vdW-DF-cx run on AcSI (P4/nmm) finished: magnetic moment per atom = 0.00 μB/atom